Task: estimate the DD-PBE0 on r²SCAN geometries result for an extra Mo atom in amorphous sp²-bonded BN (mean over the most stable site of each cell) (remark: not checked against measurements; the glass is a bond-switching model; the guest binds to a flaw of the glass in some cells; inside a band).
Answer: (3+/2+) charge transition level above the VBM -0.23 eV